DFT results

Q: What does HSE06 on r2SCAN geometries give for an O atom (neighbours Ga at 1.89 Å (which has 4 O), In at 2.08 Å (3 O), In at 2.17 Å (5 O); 3.21 Å from the defect) at an O vacancy holding one H (charge 0; as H on metal; the missing O was bonded to 2 In, 1 Ga and 1 Zn; nearest metals Ga at 1.8 Å, Zn at 2.0 Å, In at 2.3 Å, In at 3.6 Å and In at 3.7 Å) in amorphous InGaZnO4 quenched at 270 K/ps (remark: a learned potential made the glass; this form is never the stable one in HSE06)?
A: The s-projected atomic spin population (PAW sphere) is 0.008 electrons and the p-orbital spin population in the atom's PAW sphere is 0.063 electrons.

Q: What does HSE06 on r2SCAN geometries give for an O atom (neighbours Zn at 1.92 Å (which has 4 O), Zn at 1.97 Å (3 O), Zn at 1.99 Å (4 O), Zn at 2.01 Å (4 O); 3.24 Å from the defect) at an O vacancy holding one H (charge 0; as H on metal; the missing O was bonded to 1 Ga and 3 Zn; nearest metals Ga at 1.7 Å, Zn at 2.0 Å, Zn at 2.8 Å, Zn at 3.1 Å and Ga at 3.5 Å) in amorphous Ga-Zn-O with Ga:Zn = 1:2 (remark: a learned potential made the glass; the structure isn't a minimum in HSE06; it may ionize in a larger cell; this form is never the stable one in HSE06)?
A: The s-projected atomic spin population (PAW sphere) is 0.008 electrons and the p-orbital spin population in the atom's PAW sphere is 0.022 electrons.

Q: What does LAK on r2SCAN geometries give for an H atom (neighbours Zn at 1.66 Å (which has 3 O), Zn at 1.76 Å (3 O); nearest O at 2.67 and 2.84 Å) at an O vacancy holding one H (charge 0; as H on metal; the missing O was bonded to 1 Ga and 3 Zn; nearest metals Zn at 1.8 Å, Zn at 2.0 Å, Ga at 2.2 Å, Zn at 2.5 Å and Zn at 3.2 Å) in amorphous In-Ga-Zn oxide (In:Ga:Zn = 1:3:6) (remark: a learned potential made the glass; this form is never the stable one in HSE06)?
A: The s-projected atomic spin population (PAW sphere) is 0.016 electrons.

Task: estimate the DFT-r2SCAN result for a Ga atom (neighbours O at 1.86, 1.88, 1.91, 2.02 and 2.06 Å; nearest metal Ga at 2.90 Å; 4.49 Å from the defect) at an O vacancy with one H 2.9 Å away (charge 0; as H on metal; the missing O was bonded to 3 Ga; the metals nearest to the vacant site are Ga at 1.4 Å, Ga at 1.8 Å, Ga at 2.6 Å, Ga at 3.4 Å and Ga at 3.5 Å) in Ga2O3 in the amorphous state (remark: a learned potential made the glass; this form is never the stable one in HSE06).
Answer: s-projected atomic spin population (PAW sphere) 0.002 electrons, p-orbital spin population in the atom's PAW sphere 0.003 electrons and l = 2 spin population in the atom's PAW augmentation sphere 0.002 electrons